CsTaOBrF3 in P1 by HSE06+D3(BJ) (remark: without LO-TO splitting) → highest zone-center phonon 641 cm-1
HgAlTlSnBr4 in No. 8 by PET-MAD-S 1.6 (machine-learned potential) (remark: without LO-TO splitting) → highest zone-center phonon 187 cm-1
HgMgC4N4S4 in I-4 by PBEsol (remark: without LO-TO splitting) → highest zone-center phonon 2158 cm-1
intermetallic IrRhCdAl in No. 216 by PBEsol (remark: without LO-TO splitting) → highest zone-center phonon 259 cm-1
Cd4SSe2Te in No. 160, biaxial ε_∥ = -1%, (10-10) plane by r2SCAN (remark: without LO-TO splitting) → highest zone-center phonon 275 cm-1
Ti8Hg in I4/mmm by PET-MAD-S 1.6 (machine-learned potential) (remark: without LO-TO splitting) → highest zone-center phonon 232 cm-1
Y2Sc2InN5 (yttrium scandium indium nitride) in No. 71 by PBEsol (remark: without LO-TO splitting) → highest zone-center phonon 601 cm-1
intermetallic Ta4WRu3 in No. 123 by PBEsol (remark: without LO-TO splitting) → highest zone-center phonon 203 cm-1
K2CdSiSe4 in No. 121, fixed Ag2CdSiSe4 cell by PBEsol (remark: without LO-TO splitting) → highest zone-center phonon 477 cm-1
BaCaAg2Sn2 in Imm2 by HSE06 (remark: without LO-TO splitting) → highest zone-center phonon 159 cm-1
BiSbS3 in Pmn21, on the lattice of BiSbSe3 by SevenNet-0+D3(BJ) (machine-learned potential) (remark: without LO-TO splitting) → highest zone-center phonon 288 cm-1
Sb4S5 in No. 4 by r2SCAN+D3(BJ) (remark: without LO-TO splitting) → highest zone-center phonon 355 cm-1
intermetallic WRh in No. 51, biaxial ε_∥ = +1.2%, (010) plane by r2SCAN (remark: without LO-TO splitting) → highest zone-center phonon 206 cm-1
Ga4Al3PAs6 in No. 160, uniaxial ε_[0001] = +3%, ε_⊥ = 0 by HSE06 (remark: without LO-TO splitting) → highest zone-center phonon 400 cm-1
ZrSn2Te6 (zirconium tin telluride) in No. 12 by r2SCAN+D3(BJ) (remark: doubtful: it relaxed to a cell whose proportions differ from the given one's by over 8%; without LO-TO splitting) → highest zone-center phonon 197 cm-1
BaAl2S4 (barium aluminum sulfide) in No. 97 by optB88-vdW (remark: without LO-TO splitting) → highest zone-center phonon 501 cm-1